amorphous SiO2 with 4.1 Si-CH3 per nm², etch step (*O)3Si(CH3) + HF(g) + H2O(g) → (*O)3SiF + CH4(g) + H2O(g) (HF replacing CH3, with H2O as the proton's relay), 1.45 nm² cell, Si site starting with 1.62, 1.64 and 1.67 Å bonds to O and one 1.85 Å bond to C by rev-vdW-DF2//r2SCAN+rVV10 (remark: not checked against measurements; may include the release of crowding strain; one patch of a glass that a learned potential made; one site of one small amorphous model) => ΔEr from isolated reactants to desorbed products -1.58 eV, ΔE from separated reactants to adsorbed products, prior to desorption -1.92 eV, desorption energy (E_des) of both product molecules 0.34 eV
amorphous InGaZnO4, O atom (bonded to 1 Ga and 3 Zn at 1.81 to 2.19 Å), defect-free, quenched sample 1 by LAK on r2SCAN geometries (remark: such values missed their lab check; a learned potential made the glass) => nuclear quadrupole coupling constant C_Q of ¹⁷O -3.22 MHz